{"formula": "rhombohedral MgZnO2 (11-20)", "sg": "R-3m", "case": "thickness t = 6.0 Å", "xc": "r2SCAN+D3(BJ)-ATM", "surface formation energy [J/m²]": 2.2}
{"formula": "InGa2As3", "sg": "P3m1", "case": "(11-20) surface, 8.2 Å film", "xc": "PET-OMat-S (machine-learned potential)", "surface formation energy [J/m²]": 0.5}
{"formula": "tetragonal LaSi2TaO8 (100)", "sg": "I-4m2", "case": "thickness t = 6.9 Å", "xc": "PBE", "surface formation energy [J/m²]": 0.4}
{"formula": "LaSbTe", "sg": "P4/nmm", "case": "(100) surface, 8.7 Å film", "xc": "PET-MAD-S 1.6 (machine-learned potential)", "surface formation energy [J/m²]": 0.7}
{"formula": "monoclinic barium selenite (010)", "sg": "P21/m", "case": "thickness t = 8.5 Å", "xc": "MACE-MPA-0 (machine-learned potential)", "surface formation energy [J/m²]": 0.5}
{"formula": "NiCu5", "sg": "P4/mmm", "case": "(110) surface, 5.3 Å film", "xc": "PBEsol", "surface formation energy [J/m²]": 2.0}
{"formula": "PdMg3", "sg": "Pm-3m", "case": "(111) surface, 7.2 Å film", "xc": "PBE", "remark": "doubtful: it includes the strain energy of another functional's geometry", "surface formation energy [J/m²]": 0.8}
{"formula": "hexagonal ScHf3 (0001)", "sg": "P63/mmc", "case": "thickness t = 7.6 Å", "xc": "revPBE", "remark": "doubtful: it includes the strain energy of another functional's geometry", "surface formation energy [J/m²]": 1.7}
{"formula": "fluorite-type cobalt disilicide (111)", "case": "thickness t = 9.2 Å", "xc": "PBEsol", "surface formation energy [J/m²]": 1.8}
{"formula": "monoclinic Ga3AlN2P2 (010)", "sg": "Cm", "case": "thickness t = 8.8 Å", "xc": "PBE", "remark": "doubtful: it includes the strain energy of another functional's geometry", "surface formation energy [J/m²]": 0.8}
{"formula": "Fe3CoB2", "sg": "Fmm2", "case": "(110) surface, 5.3 Å film", "xc": "LDA", "surface formation energy [J/m²]": 3.4}
{"formula": "SiC", "sg": "P63/mmc", "case": "(10-10) surface, 7.4 Å film", "observed": "SiC (hexagonal, P63mc): mean surface energy = 3 J/m²", "xc": "PBE", "remark": "doubtful: it includes the strain energy of another functional's geometry", "surface formation energy [J/m²]": 2.9}
{"formula": "hexagonal titanium arsenide (11-20)", "sg": "P63/mmc", "case": "thickness t = 7.3 Å", "xc": "PW91", "remark": "doubtful: it includes the strain energy of another functional's geometry", "surface formation energy [J/m²]": 1.3}
{"formula": "orthorhombic Mg4ZnO5 (001)", "sg": "Immm", "case": "thickness t = 15.1 Å", "xc": "rigid-ion Morse (force field)", "surface formation energy [J/m²]": 2.0}
{"formula": "orthorhombic In2GaNAs2 (100)", "sg": "Imm2", "case": "thickness t = 7.8 Å", "xc": "r2SCAN", "remark": "doubtful: it includes the strain energy of another functional's geometry", "surface formation energy [J/m²]": 0.4}
{"formula": "In2AlNP2", "sg": "P3m1", "case": "(11-20) surface, 7.7 Å film", "xc": "RPBE", "remark": "doubtful: it includes the strain energy of another functional's geometry", "surface formation energy [J/m²]": 0.5}
{"formula": "hcp thallium (0001)", "case": "thickness t = 11.1 Å", "observed": "Tl (phase not stated): mean surface energy = 0.56 J/m² (553 K)", "xc": "CHGNet 0.3.0 (machine-learned potential)", "surface formation energy [J/m²]": 0.2}
{"formula": "L10 MnGa (110)", "case": "thickness t = 11.5 Å", "xc": "CHGNet 0.3.0 (machine-learned potential)", "surface formation energy [J/m²]": 0.8}
{"formula": "rhombohedral sodium lutetium sulfide (11-20)", "sg": "R-3m", "case": "thickness t = 7.6 Å", "xc": "PBE+D3", "remark": "doubtful: it includes the strain energy of another functional's geometry", "surface formation energy [J/m²]": 1.1}
{"formula": "tetragonal ZrHfO4 (100)", "sg": "I-4m2", "case": "thickness t = 6.0 Å", "xc": "PBEsol", "remark": "doubtful: it includes the strain energy of another functional's geometry", "surface formation energy [J/m²]": 1.0}
{"formula": "trigonal HfTa2O6 (10-10)", "sg": "P-3m1", "case": "thickness t = 12.6 Å", "xc": "SevenNet-0 (machine-learned potential)", "surface formation energy [J/m²]": 0.3}
{"formula": "InGaN2", "sg": "R3m", "case": "(11-20) surface, 10.2 Å film", "xc": "r2SCAN", "remark": "doubtful: it includes the strain energy of another functional's geometry", "surface formation energy [J/m²]": 1.4}
{"formula": "CsCl-type AlRu (110)", "case": "thickness t = 6.3 Å", "xc": "BLYP", "remark": "doubtful: it includes the strain energy of another functional's geometry", "surface formation energy [J/m²]": 1.5}
{"formula": "ZB indium arsenide (110)", "case": "thickness t = 4.3 Å", "observed": "surface energy = 0.43 J/m² (single crystal, (110) face, indentation)", "xc": "PBE", "surface formation energy [J/m²]": 0.4}
{"formula": "Li", "sg": "Fm-3m", "case": "(001) surface, 17.2 Å film", "xc": "r2SCAN", "remark": "doubtful: it includes the strain energy of another functional's geometry", "surface formation energy [J/m²]": 0.5}
{"formula": "tetragonal CeNi2GaAs (100)", "sg": "I4mm", "case": "thickness t = 8.1 Å", "xc": "r2SCAN", "remark": "doubtful: it includes the strain energy of another functional's geometry", "surface formation energy [J/m²]": 1.4}
{"formula": "face-centered cubic silver (111)", "case": "thickness t = 12.0 Å", "observed": "Ag (Fm-3m): mean surface energy = 1.12 J/m² (solid at melting point)", "xc": "SCC-DFTB (tight binding)", "surface formation energy [J/m²]": 1.1}
{"formula": "TaNbC2", "sg": "P4/mmm", "case": "(110) surface, 8.9 Å film", "xc": "PBE", "remark": "doubtful: it includes the strain energy of another functional's geometry", "surface formation energy [J/m²]": 1.5}
{"formula": "CrMnTe2", "sg": "R3m", "case": "(11-20) surface, 8.9 Å film", "xc": "LDA", "remark": "doubtful: it includes the strain energy of another functional's geometry", "surface formation energy [J/m²]": 0.2}
{"formula": "Cd4HgTe5", "sg": "I-4", "case": "(100) surface, 10.3 Å film", "xc": "RPBE", "remark": "doubtful: it includes the strain energy of another functional's geometry", "surface formation energy [J/m²]": 0.4}
{"formula": "rhombohedral InAlPSb (11-20)", "sg": "R3m", "case": "thickness t = 10.5 Å", "xc": "rev-vdW-DF2", "remark": "doubtful: it includes the strain energy of another functional's geometry", "surface formation energy [J/m²]": 0.4}
{"formula": "ZrTiN2", "sg": "Pmmn", "case": "(100) surface, 9.3 Å film", "xc": "PBEsol", "remark": "doubtful: it includes the strain energy of another functional's geometry", "surface formation energy [J/m²]": 2.7}